Computed values

Compound, Symmetry, System, Theory, Remark, ΔEf [eV]
In2GaAl2P5, Cm, "neutral Al vacancy (site 2 of 2), 30-atom cell, from the pure elements", LDA, doubtful: it includes the strain energy of another functional's geometry, 5.2
C₃Ga₄, R3̄m, "neutral native C interstitial (Cᵢ), 28-atom supercell, Ga-rich conditions", PBE, doubtful, 2.9
Cd₃HgSe₅Zn, Cm, "neutral missing Zn atom (v_Zn), supercell size: 40 atoms, reference: pure elements", r2SCAN, -, 3.6
B1 AsSc, -, "neutral missing Sc atom (v_Sc), 32-atom supercell, Sc-rich conditions", PBE, -, 5.1